Computed values

Q: What does PBEsol+D3(BJ) give for Hg1 Mg2 S4 Zn1 (Cm)?
A: The theoretical Eg is 1.6 eV.

Q: What does DFT (PBEsol) give for Fe3Mn2Pt4Cu3 (P2/m)?
A: The near-Fermi-level density of states (DOS, window half-width ≈ 0.4 eV) is 0.923 states/eV per atom, the spin polarisation of the electronic states near the Fermi level is -11.29 % and the largest local spin magnetic moment μ_spin is 3.107 μ_B.

Task: estimate the PET-OMat-S (machine-learned potential) result for In5AlP4Sb2 (Pmm2).
Answer: G_VRH 27.54 GPa, Hill-averaged Young's modulus 70.10 GPa, ν (Hill average) 0.273, Vickers hardness (empirical model) 4.158 GPa, speed of sound (longitudinal, polycrystalline) 4.327 km s⁻¹ and vt (polycrystal) 2.418 km s⁻¹

Q: What does SevenNet-l3i5 (machine-learned potential) give for Co3 Ni5 Sn4 (P3m1)?
A: The lowest ω_opt(Γ) (< 0 if imaginary) is 22.68 cm^-1.

Q: What does SevenNet-l3i5 (machine-learned potential) give for Cr1 Nb3 (P6_3/mmc)?
A: The lowest ω_opt(Γ) (< 0 if imaginary) is 36.90 cm^-1.

Task: estimate the Hartree-Fock result for RbTiSe2 (C2/c).
Answer: magnetic moment 0.2 μB per atom

Task: estimate the MS-PBEl result for C2 Ca1 Co1 Cr1 (I-4m2).
Answer: cell volume per atom 12 Å³ per atom

Q: What does OFR2 give for TaV5 (P-3m1)?
A: The cell volume per atom is 14 Å³ per atom.

Task: estimate the PET-OMat-S (machine-learned potential) result for S3 Sc5 Se1 Si1 (Cm).
Answer: cell volume per atom 19 Å³ per atom

Q: What does r2SCAN meta-GGA give for Al1 As2 In3 Sb2 (P-4m2) (+2.4% uniaxial strain along [100])?
A: The strain energy per atom is 3.828 meV atom⁻¹ and the uniaxial tensile stress (negative in compression) is 1.696 GPa.

Q: What does HSE06 hybrid DFT give for Al3Te2Se2 (C2/m) (+1.5% biaxial strain in the (100) plane)?
A: The cell volume per atom is 24 Å³ per atom.

Task: estimate the BLYP result for Co1 K2 Te2 (Ibam) (spins alternating (010) planes).
Answer: magnetic moment 0.0 μB per atom